PBEsol+D3(BJ) run on gallium(III) selenide in C2/m, two-dimensional (2D) nanosheet, thickness of 2 layers finished: conduction-band effective mass = 0.20 m_e
DD-r2SCANH run on Ba3SiS5 in P-43m finished: median optical transition energy E_med = 8.368 eV
r2SCAN meta-GGA run on irarsite (IrAsS) in P213 finished: volume = 16.4 Å3/atom
DFT-LDA run on Ca3BaO4 in Pm-3m finished: volume = 15.2 Å3/atom
PET-OMat-S (machine-learned potential) run on PtCo2Ti in P4/mmm, neutral Pt-site vacancy, relative to the pure elements, supercell of 32 atoms finished: formation energy = 3.28 eV
r2SCAN meta-GGA run on Mg8Si3GeO16 in Pm finished: volume = 10.4 Å3/atom
r2SCAN+rVV10 run on PtCoO2 in R-3m finished: density of states within about 0.4 eV of the Fermi energy = 0.154 states/eV per atom
HSE06 hybrid DFT run on InNi3 in P63/mmc, Ag substitutional on In, on 1 of 6 sublattice sites (remark: doubtful: it includes the strain energy of another functional's geometry) finished: substitution energy E_sub = 1.11 eV
AM05 run on Ti2HfN3 in C2/m (remark: doubtful: it includes the strain energy of another functional's geometry) finished: formation energy from the elements = -1.82 eV/atom
r2SCAN meta-GGA run on AlRuTi4N2 in P-6m2, Ir substitutional on Ru, on 1 of 4 sublattice sites finished: substitution energy E_sub = -0.80 eV
DFT (PBEsol) run on Al4P2AsSb in P3m1 finished: volume = 23.0 Å3/atom
optB88-vdW run on CrNb5CN5 in Pm (remark: not the ground state) finished: density of states within about 0.4 eV of the Fermi energy = 0.423 states/eV per atom, DOS spin polarization near E_F = 6.21 %, largest single-site spin moment (m_max) = 2.776 Bohr magnetons
r2SCAN meta-GGA run on MgVGe in P4/nmm finished: cell parameter a = 3.827 Å, unit-cell edge length c = 6.804 Å
r2SCAN meta-GGA run on ZnCoRhMn in F-43m (remark: doubtful) finished: volume = 13.0 Å3/atom
HSE06+D3 run on Pt2ZrS2Se4 in Cm finished: average spacing between neighboring layers = 5.887 Å
r2SCAN meta-GGA run on NiPdCoMn in P42/mmc finished: cell parameter a = 3.752 Å, unit-cell edge length c = 7.270 Å
HSE06 hybrid DFT run on In2Pd4Ti3HfSb2 in C2 finished: cell parameter a = 8.745 Å, b lattice parameter = 12.44 Å, unit-cell edge length c = 6.181 Å, mass per unit volume = 8.517 g/cm3, mean nearest-neighbour (NN) spacing = 2.663 Å, average nearest-neighbor distance around Hf (CN = 10) = 2.947 Å
HSE06 hybrid DFT run on Tl4InBr5 in I4/m finished: calculated E_g^dir = 2.599 eV
HSE06 hybrid DFT run on LaPS in Pnma, Si substitutional on P, 12.5% Si doping (remark: doubtful: the run may have ended in a false, metastable or unconverged electronic or spin state) finished: calculated electronic gap between occupied and empty levels = 0.000 eV, net magnetic moment of the simulation cell (spin only) = 0.500 Bohr magnetons, largest single-site spin moment (m_max) = 0.100 Bohr magnetons
DFT (PBEsol) run on TiSnS2Se2 in Imm2 finished: density of states within about 0.4 eV of the Fermi energy = 0.319 states/eV per atom
DFT (PBEsol) run on Cd3PbSe2Te2 in Amm2 (remark: without LO-TO splitting) finished: ω_max(Γ) = 191 cm⁻¹
r2SCAN meta-GGA run on Zn5Pt6Mn in Cmmm (remark: not the ground state) finished: density of states within about 0.4 eV of the Fermi energy = 0.232 states/eV per atom, DOS spin polarization near E_F = -2.00 %, largest single-site spin moment (m_max) = 4.130 Bohr magnetons
r2SCAN+D4 run on CsRbNa2S2 in P4mm, neutral Na vacancy, 48-atom cell (remark: doubtful: the moment doesn't fit the electron count, so bands are partly filled on this k-mesh) finished: net magnetic moment of the simulation cell (spin only) = 0.633 Bohr magnetons, largest single-site spin moment (m_max) = 0.108 Bohr magnetons
vdW-DF3-opt2 run on Al5RuSc in P4/mmm, Au substitutional on Ru, on 1 of 4 sublattice sites finished: density of states within about 0.4 eV of the Fermi energy = 0.336 states/eV per atom